Formula	Symmetry	Theory	Remark	ΔEf [eV per atom]	measured
Ba₂RuAgC	P4/mmm, No. 123	optB88-vdW	doubtful: it includes the strain energy of another functional's geometry	0.00	-
BaSnTeO₆	P6̄c2, No. 188	DFT-LDA	doubtful: it includes the strain energy of another functional's geometry	-2.15	-
CaMnAs	P4/nmm, No. 129	rVV10	-	-0.55	-
IrPt₄	I4/m, No. 87	N12	-	0.05	-
Ti₂ZnGa₃	R3̄m, No. 166	rev-vdW-DF2	-	-0.30	-
ordered YZnAl₂Si₀.₅Ge₀.₅	Amm2, No. 38	HSE06 hybrid DFT	-	-0.38	-
CdIn2SiO6	R3	r2SCAN meta-GGA	-	-1.97	-
Cu2Ge	Fm-3m	DFT-LDA	-	0.14	-
BaZnF₅	C2/c, No. 15	HSE06 hybrid DFT	-	-2.60	-
NaIrSe₂	R3m, No. 160	r2SCAN meta-GGA	-	-0.72	-
ordered Hf₁.₅Ti₀.₅Rh	P4/mmm, No. 123	vdW-DF2	-	-0.60	-
MgCu₃In₂	P3̄m1, No. 164	MACE-MPA-0 (machine-learned potential)	-	0.00	-
TiW₅Si₄	P4/mmm, No. 123	DFT (PBEsol)	-	-0.01	-
KIrSe₂	R3̄m, No. 166	DFT (PBEsol)	-	-0.63	-
Ca₂MoInN	P4/mmm, No. 123	HSE06 hybrid DFT	-	-0.34	-
AgAlSiTe₂Se₂	C2, No. 5	PET-OMAD-S (machine-learned potential)	-	-0.33	-
Li₆TePo₂	Immm, No. 71	r2SCAN+D3(BJ)-ATM	doubtful: it includes the strain energy of another functional's geometry	-1.07	-
Ga4NP2Bi	R3m	r2SCAN meta-GGA	-	-0.09	-
CaRuO₃	Cmcm, No. 63	TPSS	doubtful: it includes the strain energy of another functional's geometry	-1.83	-
Al₄NAs₂P	R3m, No. 160	DFT (PBEsol)	-	-0.44	-
InNbO4	Cmmm	DFT (PBEsol)	-	-2.25	-
AuIn₂	Fm3̄m, No. 225	HSE06 hybrid DFT	doubtful: it includes the strain energy of another functional's geometry	-0.27	formation enthalpy = -18 kcal/mol (298.15 K)
V₂Nb₂CN₃	Amm2, No. 38	optB88-vdW	doubtful: it includes the strain energy of another functional's geometry	-1.04	-
W₂Al	I4/mcm, No. 140	HSE06 hybrid DFT	-	0.22	-
LiTi2As3	P-4m2	rSCAN	-	-0.72	-
Fr2LuAgI2Br4	I4/mmm	r2SCAN+SOC	-	-1.76	-
HfTa₂WO₁₀	P4mm, No. 99	DFT-LDA	doubtful: it includes the strain energy of another functional's geometry	-2.99	-
LaPdIn₂Si	Imm2, No. 44	vdW-DF3-opt2	-	-0.54	-
ordered HfSi₀.₅Ge₀.₅O₄	I4̄m2, No. 119	r2SCAN meta-GGA	-	-3.20	-
Nd₂Ir₃Pt	R3̄m, No. 166	MS-B86bl	-	-0.71	-
K2SiGeH6	Pm	SCAN+rVV10	-	-0.19	-
RbCdYCl₆	P312, No. 149	HSE06 hybrid DFT	-	-2.04	-